Simulation summary

Calculations on neutral V<sub>Si</sub> in SiP (P-3m1) (36-atom simulation cell, P-rich chemical potentials) with rVV10 yield a defect formation energy of 2.19 eV.

Calculations on a neutral Pt vacancy (next to 8 Pt and 4 Ti) in TiPt6Ga (P4/mmm) (32-atom cell, from the pure elements) with HSE06 (remark: doubtful: it includes the strain energy of another functional's geometry) yield a defect formation energy of 2.07 eV.

With PET-MAD-S 1.6 (machine-learned potential), we obtain for neutral V<sub>Cu</sub> (site 2 of 3) in Cu<sub>3</sub>Zn (C2/m) (32-atom simulation cell, Zn-rich chemical potentials) a defect formation energy of 0.91 eV.

With LDA, we obtain for neutral Sc<sub>V</sub> in ScV<sub>2</sub>Ga<sub>4</sub> (I4/mmm) (28-atom supercell, referenced to the pure elements) (remark: doubtful: it includes the strain energy of another functional's geometry) a defect formation energy of -0.17 eV.

Calculations on neutral V<sub>S</sub> (site 4 of 5) in CdZn<sub>5</sub>S<sub>5</sub>Se (Cm) (36-atom supercell, referenced to the pure elements) with HSE06 yield a defect formation energy of 3.98 eV.

With PBEsol, we obtain for a neutral Ga-on-Sb antisite (site 2 of 3) in Ga7P2As2Sb3 (Cm) (28-atom cell, from the pure elements) (remark: doubtful: it relaxed to a cell whose proportions differ from the given one's by over 8%) a defect formation energy of 0.94 eV.

With r2SCAN+D3(BJ), we obtain for neutral Sb<sub>i</sub> in Ga<sub>6</sub>PSb<sub>5</sub> (P3m1) (36-atom supercell, referenced to the pure elements) a defect formation energy of 1.80 eV.

Calculations on a neutral Ni-on-Co antisite in NbCo4Ni (F-43m) (24-atom cell, from the pure elements) with LDA (remark: doubtful: it includes the strain energy of another functional's geometry) yield a defect formation energy of -0.10 eV.